DFT results

formula; symmetry; system; theory; remark; result; measured
GaAlBi2; P3m1; +2% biaxial strain parallel to (0001); GGA-PBEsol; -; "cell parameter a 4.560 Å; unit-cell edge length c 7.284 Å; crystallographic density Dx 6.516 g cm⁻³; mean nearest-neighbor separation 2.763 Å; shortest bond length from Bi to its first coordination sphere 2.755 Å; first-shell Bi bond distance (max.) 2.776 Å"; -
K2Li8TaNbO10; P1; +1.6% biaxial strain in the (010) plane; r²SCAN; doubtful; me* 5.09 mₑ; -
Ga3AlN4; P-43m; uniaxially strained by +1% along [111], zero transverse strain; HSE06@PBE; -; calculated band gap Eg 3.54 eV; Al0.25Ga0.75N (alloy, amorphous): optical gap 4.1 eV (film, from transmission cutoff near 300 nm, UV-visible transmission)
HfZrN2; P-6m2; -; rSCAN; -; calculated band gap Eg 0.00 eV; -
PbSn3S4; R-3m; pressure: 4.5 GPa; GGA-PBE; -; calculated band gap Eg 0.00 eV; -
In2Sn5; C2/m; under uniaxial strain of -1% in the [100] direction; GGA-PBE; -; first-shell In bond distance (max.) 3.879 Å; -
corundum-type indium oxide; -; -; LDA; doubtful; harmonic average of the effective mass of holes over crystal directions 1.618 mₑ; -
InGa7Se7S; P3m1; [1-100]–[0001] shear strain: +0.75%; LDA; -; calculated band gap Eg 0.74 eV; -
Na3Li3P2; P3m1; -; PET-MAD-S 1.6 (machine-learned potential); -; cell volume per atom 19.1 A^3/atom; -
CuZr; R-3m; -; GGA-PBE; doubtful: it includes the strain energy of another functional's geometry; total energy with respect to the Cm structure 298.1 meV per atom; -
Ca3CdO4; Cmmm; -1.5% uniaxial strain along [100]; GGA-PBEsol; -; static k value 15.5; -
Cs2PbSnI6; P4/mmm; -; GGA-PBEsol; -; harmonic average of the effective mass of holes over crystal directions 0.088 mₑ; -